Simulation summary

Calculations on NaBaCoH6 in F-43m with DFT-r2SCAN yield a magnetic moment per atom of 0.00 μB/atom.
Calculations on rock-salt ZnSe with DFT-r2SCAN yield a magnetic moment per atom of 0.00 μB/atom.
With DFT-r2SCAN, we obtain for Li2MgSnS4 in I-4, tetragonal a magnetic moment per atom of 0.00 μB/atom.
Calculations on NaDyTi2O6 in Imm2, orthorhombic with r2SCAN+U (remark: 4f moments left out) yield a magnetic moment per atom of 0.00 μB/atom.
With rev-vdW-DF2, we obtain for P2Cl4 in P21/c, monoclinic a magnetic moment per atom of 0.00 μB/atom.
With DFT-r2SCAN, we obtain for Pr4FeSn8 in Pmm2, orthorhombic (remark: 4f moments left out) a magnetic moment per atom of 0.00 μB/atom.
With r2SCAN+U, we obtain for rhombohedral BiFeO3 in R3c a magnetic moment per atom of 0.00 μB/atom. As measured, BiFeO3 (perovskite) has a saturation moment per atom of 0.01 μB (in a saturating field, 5 K, weak ferromagnetism of canted antiferromagnet, epitaxial film, SQUID magnetometry).
With DFT-r2SCAN, we obtain for Y3PbC in Pm-3m a magnetic moment per atom of 0.00 μB/atom.